| Compound | Space group | Method | K_0 [GPa] |
|---|---|---|---|
| Ca2CuO3 (dicalcium cuprate) | Immm, #71 | PBE+D3 | 119 |